With r2SCAN+rVV10 on rescaled rev-vdW-DF2 geometries, we obtain for atomic fluorine incorporated interstitially just below the (110)-oriented W surface (adsorbate density 5.3 F nm⁻² (3/cell), lowest-energy position of the weakest-bound atom for depths from 2.15 to 4.3 Å, remaining adsorbates on the surface) (remark: the same calculation in rev-vdW-DF2 missed its lab check on pure metals) an energy relative to the F adatom of 6.51 eV. With rev-vdW-DF2, we obtain for subsurface F_i in TiSi2(111) (C54 phase, Si termination) (axes a < b < c, the most weakly bound atom of an adsorbed layer of 10.3 F atoms/nm² (7 per cell), with the others left on the surface, most stable site up to 2.15 Å deep) (remark: this method missed its lab check on pure metals; the clean surface is partly reconstructed; the layer reconstructs the surface, and other reconstructions may be lower) an energy relative to the F adatom of 3.80 eV. Calculations on atomic fluorine occupying a subsurface interstice of aluminum/iridium-terminated IrAl(110) (adsorbate density 9.8 F nm⁻² (5/cell), lowest-energy position of the weakest-bound atom for depths from 2.15 to 4.3 Å, remaining adsorbates on the surface) with r2SCAN+rVV10 on rescaled rev-vdW-DF2 geometries (remark: the same calculation in rev-vdW-DF2 missed its lab check on pure metals; the layer reconstructs the surface, and other reconstructions may be lower; a whole plane shifted sideways, so it may depend on the slab's size; metastable, as a structure with a displaced host atom lies over 1 eV lower) yield an energy relative to the F adatom of 5.32 eV. With rev-vdW-DF2, we obtain for atomic fluorine occupying a subsurface interstice of nickel/silicon-terminated NiSi(111) (axes b < a < c, the most weakly bound atom of an adsorbed layer of 10.4 F atoms/nm² (8 per cell), with the others left on the surface, most stable site up to 2.15 Å deep) (remark: this method missed its lab check on pure metals; metastable, as a structure with another adatom moved lies lower; reference state: metastable, as a structure with a displaced host atom lies lower) an energy relative to the F adatom of 3.11 eV. Calculations on subsurface interstitial F under the Al-terminated θ-CuAl2(001) surface (the most weakly bound atom of an adsorbed layer of 9.6 F atoms/nm² (7 per cell), with the others left on the surface, most stable site 2.15 to 5 Å deep) with RPBE on rescaled rev-vdW-DF2 geometries (remark: the same calculation in rev-vdW-DF2 missed its lab check on pure metals; the layer reconstructs the surface, and other reconstructions may be lower) yield an energy relative to the F adatom of 1.33 eV.